Computed values

| Crystal | Symmetry | Theory | N(E) within ~0.2 eV of EF [states/eV per atom] | Mean Fermi speed [10⁵ m/s] |
|---|---|---|---|---|
| AlB2-type Ga2Ba | #191 | PBEsol+SOC | 0.675 | 2.922 |